crystal & symmetry & method & result \\
\hline
monoclinic InCd$_{2}$AgSe$_{4}$ & Cm, #8 & r²SCAN+rVV10 & pressure derivative of the highest zone-centre vibrational frequency 4.97 cm⁻¹ per GPa; mode Grüneisen parameter γ$_{i}$ for the highest zone-centre optical mode 1.10; pressure derivative of the highest Raman-active phonon frequency 4.97 cm⁻¹ per GPa; minimum Grüneisen parameter of zone-center modes above 50 cm⁻¹ 0.89; bulk modulus from hydrostatic compression 49 GPa; maximum phonon frequency ω$_{max}$ at the Gamma point (no NAC) 221 1/cm \\
ThTaC2 & Pnma & r2SCAN meta-GGA & pressure derivative of the highest zone-centre vibrational frequency 3.89 cm⁻¹ per GPa; mode Grüneisen parameter γ$_{i}$ for the highest zone-centre optical mode 1.26; pressure derivative of the highest Raman-active phonon frequency 3.89 cm⁻¹ per GPa; minimum Grüneisen parameter of zone-center modes above 50 cm⁻¹ 0.81; bulk modulus from hydrostatic compression 210 GPa \\
Er2ZnGe3 & Fmmm & r2SCAN meta-GGA & pressure derivative of the highest zone-centre vibrational frequency 5.91 cm⁻¹ per GPa; mode Grüneisen parameter γ$_{i}$ for the highest zone-centre optical mode 1.32; pressure derivative of the highest Raman-active phonon frequency 3.84 cm⁻¹ per GPa; minimum Grüneisen parameter of zone-center modes above 50 cm⁻¹ -1.08; bulk modulus from hydrostatic compression 63 GPa; maximum phonon frequency ω$_{max}$ at the Gamma point (no NAC) 281 1/cm \\
sodalite-type Al$_{6}$Ca$_{4}$O$_{13}$ & - & r2SCAN meta-GGA & pressure derivative of the highest zone-centre vibrational frequency 6.03 cm⁻¹ per GPa; mode Grüneisen parameter γ$_{i}$ for the highest zone-centre optical mode 0.70; pressure derivative of the highest Raman-active phonon frequency 5.44 cm⁻¹ per GPa; minimum Grüneisen parameter of zone-center modes above 50 cm⁻¹ -9.93; bulk modulus from hydrostatic compression 101 GPa; maximum phonon frequency ω$_{max}$ at the Gamma point (no NAC) 868 1/cm \\
monoclinic Sc$_{2}$GeTe$_{4}$ & C2/m, #12 & r²SCAN+rVV10 & pressure derivative of the highest zone-centre vibrational frequency 5.80 cm⁻¹ per GPa; mode Grüneisen parameter γ$_{i}$ for the highest zone-centre optical mode 0.93; pressure derivative of the highest Raman-active phonon frequency 5.38 cm⁻¹ per GPa; minimum Grüneisen parameter of zone-center modes above 50 cm⁻¹ 0.63; bulk modulus from hydrostatic compression 40 GPa; maximum phonon frequency ω$_{max}$ at the Gamma point (no NAC) 248 1/cm \\
rhombohedral Zr$_{5}$C$_{4}$N & R-3m, #166 & r2SCAN meta-GGA & pressure derivative of the highest zone-centre vibrational frequency 3.19 cm⁻¹ per GPa; mode Grüneisen parameter γ$_{i}$ for the highest zone-centre optical mode 1.13; pressure derivative of the highest Raman-active phonon frequency 3.19 cm⁻¹ per GPa; minimum Grüneisen parameter of zone-center modes above 50 cm⁻¹ 1.13; bulk modulus from hydrostatic compression 235 GPa; maximum phonon frequency ω$_{max}$ at the Gamma point (no NAC) 661 1/cm \\
monoclinic Y$_{6}$N$_{5}$ & C2/m, #12 & r2SCAN meta-GGA & pressure derivative of the highest zone-centre vibrational frequency 4.23 cm⁻¹ per GPa; mode Grüneisen parameter γ$_{i}$ for the highest zone-centre optical mode 1.14; pressure derivative of the highest Raman-active phonon frequency 4.19 cm⁻¹ per GPa; minimum Grüneisen parameter of zone-center modes above 50 cm⁻¹ 1.06; bulk modulus from hydrostatic compression 138 GPa; maximum phonon frequency ω$_{max}$ at the Gamma point (no NAC) 511 1/cm \\
huntite-type LaFe$_{3}$B$_{4}$O$_{12}$ & - & r²SCAN+U & pressure derivative of the highest zone-centre vibrational frequency 5.39 cm⁻¹ per GPa; mode Grüneisen parameter γ$_{i}$ for the highest zone-centre optical mode 0.68; pressure derivative of the highest Raman-active phonon frequency 5.39 cm⁻¹ per GPa; minimum Grüneisen parameter of zone-center modes above 50 cm⁻¹ -0.61; bulk modulus from hydrostatic compression 165 GPa; maximum phonon frequency ω$_{max}$ at the Gamma point (no NAC) 1307 1/cm \\
tetragonal ZnCu$_{2}$SiTe$_{4}$ & I-4, #82 & r²SCAN+rVV10 & pressure derivative of the highest zone-centre vibrational frequency 6.44 cm⁻¹ per GPa; mode Grüneisen parameter γ$_{i}$ for the highest zone-centre optical mode 1.14; pressure derivative of the highest Raman-active phonon frequency 6.44 cm⁻¹ per GPa; minimum Grüneisen parameter of zone-center modes above 50 cm⁻¹ -1.28; bulk modulus from hydrostatic compression 60 GPa; maximum phonon frequency ω$_{max}$ at the Gamma point (no NAC) 338 1/cm \\